{"compound": "ScOF", "space_group": "Pmmn", "method": "r²SCAN+D4", "total magnetic moment per atom [μB per atom]": 0.00}
{"compound": "GdNiAl2", "space_group": "Cmcm", "method": "r2SCAN meta-GGA", "total magnetic moment per atom [μB per atom]": 1.84}
{"compound": "Ca2OsH6", "space_group": "P-3m1", "method": "r2SCAN meta-GGA", "total magnetic moment per atom [μB per atom]": 0.00}
{"compound": "L10 CuAu", "method": "DFT (PBE)", "total magnetic moment per atom [μB per atom]": 0.00}
{"compound": "Ga4As", "space_group": "P-3m1", "method": "r2SCAN meta-GGA", "total magnetic moment per atom [μB per atom]": 0.00}
{"compound": "TlGaF6", "space_group": "R-3", "method": "DFT (PBEsol)", "total magnetic moment per atom [μB per atom]": 0.00}
{"compound": "CrOCl", "space_group": "Pmmn", "method": "r²SCAN+rVV10", "remark": "the magnetic order is undecided", "total magnetic moment per atom [μB per atom]": 1.00}
{"compound": "TaMoAs2S4", "space_group": "P2/m", "method": "r2SCAN meta-GGA", "total magnetic moment per atom [μB per atom]": 0.00}
{"compound": "LiSrPd", "space_group": "P63/mmc", "method": "r2SCAN meta-GGA", "total magnetic moment per atom [μB per atom]": 0.00}
{"compound": "Sr2Ir3Ge", "space_group": "R-3m", "method": "r2SCAN meta-GGA", "total magnetic moment per atom [μB per atom]": 0.00}
{"compound": "KCu4S3", "space_group": "P4/mmm", "method": "r2SCAN meta-GGA", "total magnetic moment per atom [μB per atom]": 0.00}
{"compound": "Na3TaBr2F6", "space_group": "P-3", "method": "r²SCAN+rVV10", "total magnetic moment per atom [μB per atom]": 0.00}
{"compound": "Cs3Pb2F11", "space_group": "I4/mmm", "method": "r2SCAN meta-GGA", "total magnetic moment per atom [μB per atom]": 0.00}
{"compound": "K2PbCl6", "space_group": "P-31m", "method": "r²SCAN+rVV10", "total magnetic moment per atom [μB per atom]": 0.00}
{"compound": "La2RuI2", "space_group": "R3m", "method": "optB86b-vdW", "total magnetic moment per atom [μB per atom]": 0.00}
{"compound": "RbTlO2", "space_group": "P63/mmc", "method": "r²SCAN+rVV10", "total magnetic moment per atom [μB per atom]": 0.00}
{"compound": "C49 HfSi2", "space_group": "Cmcm", "method": "DFT (PBE)", "total magnetic moment per atom [μB per atom]": 0.00}
{"compound": "TbW2Si2C", "space_group": "P4/mmm", "method": "DFT (PBEsol)", "remark": "4f moments left out", "total magnetic moment per atom [μB per atom]": 0.00}
{"compound": "tetragonal BiOCl", "space_group": "P4/nmm", "method": "r²SCAN+rVV10", "total magnetic moment per atom [μB per atom]": 0.00}
{"compound": "Pt2Ge", "space_group": "Fm-3m", "method": "r2SCAN meta-GGA", "total magnetic moment per atom [μB per atom]": 0.00}
{"compound": "Th2Ni5Ru3P", "space_group": "Amm2", "method": "DFT (PBE)", "total magnetic moment per atom [μB per atom]": 0.00}
{"compound": "Cs2Al2Sb2O7", "space_group": "P-3m1", "method": "r2SCAN meta-GGA", "total magnetic moment per atom [μB per atom]": 0.00}
{"compound": "ZnSnF6", "space_group": "R-3", "method": "r²SCAN+rVV10", "total magnetic moment per atom [μB per atom]": 0.00}
{"compound": "B4AsP3", "space_group": "P3m1", "method": "r2SCAN meta-GGA", "total magnetic moment per atom [μB per atom]": 0.00}